DFT results

Formula, Space group, Method, Remark, ΔH_f [eV per atom]
InMg4Zn3, P4/mmm, vdW-DF-C09, -, -0.03
Ca3K2Rb2Sb4Sr, Fmm2, SG4, doubtful: it includes the strain energy of another functional's geometry, -0.72
Al2SrTe4, I422, SCAN, doubtful: it includes the strain energy of another functional's geometry, -0.95
Al2As5In5Sb2, R3m, PBEsol, -, -0.18
GaSiTa4, I422, MS2, doubtful: it includes the strain energy of another functional's geometry, -0.36
Ir3RuSr8, Pm-3m, r2SCAN, -, 0.05
MgScTi, P4/nmm, r2SCAN, -, 0.03
IO6Sr2Tl, R3, PBEsol, -, -1.63